Simulation summary

According to DFT (PBEsol), Cu2NbTi (P4/mmm, #123) (constrained to the TiNbZn2 lattice) (remark: doubtful) has a product of resistivity and electron mean free path along the c direction of 11.05 10⁻¹⁶ Ω m².
At the optPBE-vdW level, CaLi2Pt (P4/mmm, #123) (constrained to the CaPtAu2 lattice) shows a product of resistivity and electron mean free path along the c direction of 10.27 10⁻¹⁶ Ω m².
According to DFT (r2SCAN), Al2CaCuGa (I4mm, #107) has a product of resistivity and electron mean free path along the c direction of 12.37 10⁻¹⁶ Ω m².
At the DFT (r2SCAN) level, AlAu2LaZn (I-4m2, #119) shows a product of resistivity and electron mean free path along the c direction of 19.04 10⁻¹⁶ Ω m².
At the DFT (r2SCAN) level, CaCuAl (I4/mmm) shows a product of resistivity and electron mean free path along the c direction of 132.4 10⁻¹⁶ Ω m² and a total energy with respect to the P-62m structure of -19.62 meV atom⁻¹.
According to DFT (r2SCAN), SrAgZn (P4/nmm) has a product of resistivity and electron mean free path along the c direction of 36.87 10⁻¹⁶ Ω m².
According to DFT (r2SCAN), YZrIn (P63/mmc) (on the lattice of ScZrIn) has a product of resistivity and electron mean free path along the c direction of 6.804 10⁻¹⁶ Ω m².
According to DFT (PBEsol), CN2TiV2 (P-3m1, #164) (constrained to the TiNb2CN2 lattice) has a product of resistivity and electron mean free path along the c direction of 8.011 10⁻¹⁶ Ω m².
At the DFT (r2SCAN) level, La3NZn (P4/mmm, #123) shows a product of resistivity and electron mean free path along the c direction of 21.02 10⁻¹⁶ Ω m².
At the DFT (PBEsol) level, SrGa2 (I41/amd) shows a product of resistivity and electron mean free path along the c direction of 24.77 10⁻¹⁶ Ω m².
At the DFT (r2SCAN) level, BCaIr2P (I4mm, #107) shows a product of resistivity and electron mean free path along the c direction of 16.90 10⁻¹⁶ Ω m².
According to DFT (PBEsol), SiTi3Zn2 (P4/mmm, #123) has a product of resistivity and electron mean free path along the c direction of 30.39 10⁻¹⁶ Ω m².
According to DFT (r2SCAN), CoP2RuZr (I-4m2, #119) has a product of resistivity and electron mean free path along the c direction of 8.648 10⁻¹⁶ Ω m².
At the DFT (PBEsol) level, Lu2SeSi (R-3m, #166) (remark: doubtful) shows a product of resistivity and electron mean free path along the c direction of 48.32 10⁻¹⁶ Ω m².
According to DFT (r2SCAN), Zr2WV3 (R-3m) (on the lattice of Zr2WMo3) has a product of resistivity and electron mean free path along the c direction of 6.811 10⁻¹⁶ Ω m².
According to DFT (r2SCAN), Au3BaSi (I4mm, #107) has a product of resistivity and electron mean free path along the c direction of 17.27 10⁻¹⁶ Ω m².